Within DFT (r2SCAN), In3Cu8Ca (No. 160) is found to have a L* of 85, a colour parameter a* of 0.00, a yellowness (b*) of 4 and a CIE 1976 a,b chroma of 4. Pt3PdTh4 (No. 25) was studied in DFT (r2SCAN), where its L* equals 76, its colour parameter a* equals 1, its yellowness (b*) equals 10 and its CIE 1976 a,b chroma equals 10. Pt2Ru2La5 (No. 64) was studied in DFT (r2SCAN), where its L* equals 82, its colour parameter a* equals -1, its yellowness (b*) equals 6 and its CIE 1976 a,b chroma equals 6. Within DFT (r2SCAN), ZnNiLa3 (No. 12) is found to have a L* of 84, a colour parameter a* of -2, a yellowness (b*) of 1 and a CIE 1976 a,b chroma of 2. GaAu2Cu4 (No. 65) was studied in DFT (r2SCAN), where its L* equals 85, its colour parameter a* equals 4, its yellowness (b*) equals 7 and its CIE 1976 a,b chroma equals 8. Within DFT (r2SCAN), AgMg3Sc (No. 12) is found to have a L* of 82, a colour parameter a* of 0.00, a yellowness (b*) of 1 and a CIE 1976 a,b chroma of 1. La6IrSe3S2 (C2/m) was studied in r²SCAN+rVV10, where its L* equals 49, its colour parameter a* equals 5, its yellowness (b*) equals -18 and its CIE 1976 a,b chroma equals 18. NiErSi3 (No. 65) was studied in DFT (r2SCAN), where its L* equals 76, its colour parameter a* equals 0.00, its yellowness (b*) equals 0.00 and its CIE 1976 a,b chroma equals 0.00. Within DFT (r2SCAN), Hf3Ni2Rh (Cmmm) is found to have a L* of 72, a colour parameter a* of 1, a yellowness (b*) of 5 and a CIE 1976 a,b chroma of 5. Zn12Dy (No. 139) was studied in DFT (r2SCAN), where its L* equals 85, its colour parameter a* equals -2, its yellowness (b*) equals -4 and its CIE 1976 a,b chroma equals 5. Al4Pd4Ca3 (No. 217) was studied in DFT (r2SCAN), where its L* equals 83, its colour parameter a* equals -1, its yellowness (b*) equals 11 and its CIE 1976 a,b chroma equals 11. Within DFT (r2SCAN), In2IrLa (No. 63) is found to have a L* of 76, a colour parameter a* of 0.00, a yellowness (b*) of 0.00 and a CIE 1976 a,b chroma of 1. Within DFT (r2SCAN), Ni8Si2Sb (No. 12) is found to have a L* of 77, a colour parameter a* of 0.00, a yellowness (b*) of 6 and a CIE 1976 a,b chroma of 6. Within DFT (r2SCAN), ZnAu2Nb (No. 123) is found to have a L* of 78, a colour parameter a* of -2, a yellowness (b*) of 5 and a CIE 1976 a,b chroma of 5. Within DFT (r2SCAN), Pd3La2 (No. 64) is found to have a L* of 74, a colour parameter a* of 5, a yellowness (b*) of 0.00 and a CIE 1976 a,b chroma of 5. Sn4Cu2TiHf (No. 99) was studied in DFT (r2SCAN), where its L* equals 79, its colour parameter a* equals 1, its yellowness (b*) equals 0.00 and its CIE 1976 a,b chroma equals 1. Within DFT (r2SCAN), Ni4BaAs2 (No. 65) is found to have a L* of 78, a colour parameter a* of -2, a yellowness (b*) of 6 and a CIE 1976 a,b chroma of 7. Cu4Mg (No. 87) was studied in DFT (r2SCAN), where its L* equals 87, its colour parameter a* equals 4, its yellowness (b*) equals 19 and its CIE 1976 a,b chroma equals 20. Within DFT (r2SCAN), Zn4AgIr (No. 12) is found to have a L* of 77, a colour parameter a* of 6, a yellowness (b*) of 2 and a CIE 1976 a,b chroma of 6. TiNb5Mn6 (Immm) was studied in DFT (r2SCAN), where its L* equals 84, its colour parameter a* equals -1, its yellowness (b*) equals 0.00 and its CIE 1976 a,b chroma equals 1. Within DFT (r2SCAN), PdRhNiZr (No. 47) is found to have a L* of 82, a colour parameter a* of -2, a yellowness (b*) of -3 and a CIE 1976 a,b chroma of 4. Within DFT (r2SCAN), AuPtPd2Mg4 (No. 166) is found to have a L* of 84, a colour parameter a* of 9, a yellowness (b*) of 3 and a CIE 1976 a,b chroma of 9. Within DFT (r2SCAN), Ba2Zn5Si (Cmcm) is found to have a L* of 81, a colour parameter a* of 4, a yellowness (b*) of 10 and a CIE 1976 a,b chroma of 10. RbZn13 (Fm-3c) was studied in DFT (r2SCAN), where its L* equals 86, its colour parameter a* equals 1, its yellowness (b*) equals -1 and its CIE 1976 a,b chroma equals 2.